crystal; system; method; remark; electrostatic potential step at -2 V/nm [mV]; electrostatic potential step at -1 V/nm [mV]; electrostatic potential step at -0.4 V/nm [mV]; electrostatic potential step at 0 V/nm [mV]; electrostatic potential step at 0.4 V/nm [mV]; electrostatic potential step at 1 V/nm [mV]
4-layer stack of BN in Ab Bc Ab Bc stacking; stacking listed bottom to top, anions in uppercase, under an out-of-plane electric field D/ε0, positive pointing up, fixed atomic positions, step = top minus bottom vacuum potential, excluding the drop of the applied field itself; rev-vdW-DF2; not checked against measurements; -1540.4; -703.5; -201.1; 133.8; 468.4; 970.8